DFT results

formula  system  method  remark  average Sr–ligand bond length [Å]  smallest nearest-neighbor distance around Sr [Å]  CN_eff(Sr)  largest strontium shift from the ideal position [Å]  average Hf–ligand bond length [Å]  smallest nearest-neighbor distance around Hf [Å]
perovskite SrHfO3 with 2 substitutional Er_Hf and 1 V_O in 8 formula units  lowest-energy configuration found, zero stress, space group Pm  r²SCAN+rVV10  not checked against measurements  2.667  2.430  7.5  0.28  2.084  2.064